B2NP (P3m1) / LDA (remark: doubtful: it includes the strain energy of another functional's geometry) / E_f -0.2 eV per atom
Sc3GaO6 (scandium gallium oxide) (R-3) / MACE-MPA-0 (machine-learned potential) / E_f -3.2 eV per atom
ordered CdSe0.5Te0.5 (Amm2) / PBE / E_f -0.4 eV per atom
RbLiCu2Te2 (rubidium lithium copper telluride) (P-3m1) / LAK (remark: doubtful: it includes the strain energy of another functional's geometry) / E_f -0.6 eV per atom
TaMo5N6 (tantalum molybdenum nitride) (C2/m) / PBE (remark: doubtful: it includes the strain energy of another functional's geometry) / E_f -0.5 eV per atom
ordered MoS0.25Se1.75 (P3m1) / PBE+D3(BJ) / E_f -0.7 eV per atom
Rb4Br3Cl (Im-3m) / LDA (remark: doubtful: it includes the strain energy of another functional's geometry) / E_f -2.0 eV per atom
RbLiTa2O6 (rubidium lithium tantalum oxide) (P4/mmm) / PBEsol / E_f -2.7 eV per atom
InGaO3 (indium gallium oxide) (P6_3/mmc) / PBE / E_f -1.7 eV per atom
TaW2Ge3Si3 (I4mm) / PET-OMat-S (machine-learned potential) / E_f -0.2 eV per atom
spinel MgCo2O4, relaxed from Fd-3m / PBE / E_f -1.5 eV per atom
ordered Cd0.2Zn0.8S (R3m) / BLYP / E_f -0.8 eV per atom
Nb7NiSi8 (niobium nickel silicide) (Pm) / r2SCAN / E_f -0.5 eV per atom
Zr4CN3 (Pm-3m) / LDA / E_f -2.0 eV per atom
monoclinic Ga2O3 / revPBE (remark: doubtful: it includes the strain energy of another functional's geometry) / E_f -1.7 eV per atom; vs measured: formation enthalpy = -1090 kJ/mol
Sn8SiC (Imm2) / PET-OMAD-S (machine-learned potential) / E_f 0.4 eV per atom
Zr5Nb2N7 (C2/m) / PBE / E_f -1.5 eV per atom
MoCoAl2 intermetallic (P4/mmm) / PBE (remark: doubtful: it includes the strain energy of another functional's geometry) / E_f -0.3 eV per atom
PbSnH4 (P4/nmm) / r2SCAN+rVV10 / E_f 0.4 eV per atom
LiAlSn2P4 (lithium aluminum tin phosphide) (I-4) / PBE / E_f -0.3 eV per atom
Pd3Nb2Se8 (palladium niobium selenide) (Pbam) / PBE / E_f -0.6 eV per atom
LiScBi2O7 (lithium scandium bismuth oxide) (C2) / SevenNet-0 (machine-learned potential) / E_f -1.5 eV per atom
SnO2 (tin oxide) (P4_2/nmc) / PBEsol / E_f -1.6 eV per atom; vs measured: SnO2 (cassiterite, P42/mnm): formation enthalpy = -581 kJ/mol (298 K)
Ga6PAs3Sb2 (Pmm2) / LDA / E_f -0.2 eV per atom